Computed values

DFT-HSE06 run on tetragonal O₃SrTi, Co_Ti defect, charge +1, spin 1, about C1 symmetry, nucleus: Sr with 12 O at 2.66 to 2.87 Å, 3.33 Å from the atom with the most spin, mean of 3 alike (remark: a lower, rearranged state exists; some of the distortion may be the host's own; the isotropic part lacks core polarization) finished: isotropic ⁸⁷Sr hyperfine coupling a = -0.91 MHz, axial ⁸⁷Sr hyperfine coupling b (A∥ = a + 2b) = -0.25 MHz